DFT results

Formula & Case & Theory & Remark & d(outermost film cations–first electrode plane) [Å] & Intralayer buckling of the electrode's 1st layer [Å] & QTAIM charge per unit area on the closer half of the electrode [e/nm²] & Average net Bader charge of the outermost O in the film [e] & Largest outward offset of the film's O from its terminal cation layer [Å] \\
\hline
TaN/o-Hf0.5Zr0.5O2/TaN stack in short circuit ((001)-oriented Pca2_1 film, Ta-terminated (111) electrodes) & 8 cation planes thick, ordered alloy, rock-salt TaN strained to fit the film, abrupt single-domain model, polarization counted from cubic fluorite, with 1/2 O added and 1/2 H added for each outermost cation at its top interface, polarized away from the top interface, at the interface that the polarization points toward & r2SCAN+rVV10 & not checked against measurements; an electrode reconstructed & 2.52 & 0.42 & 1.37 & -1.32 & 1.00 \\
a shorted capacitor of tetragonal (P42/nmc) ZrO2 (100) between Ru(0001) electrodes & 8 cation planes thick, clamped to the polar phase's lattice, pseudocubic indices, fourfold axis in the plane along the polar phase's long axis, hcp Ru strained to fit the film, abrupt single-domain model, at the narrower of its two interfaces & r2SCAN+rVV10 & not checked against measurements; the electrode is strained by up to 5.5%; the film's middle turned polar; the film reconstructed here & 2.81 & 0.16 & 0.16 & -1.19 & 1.16 \\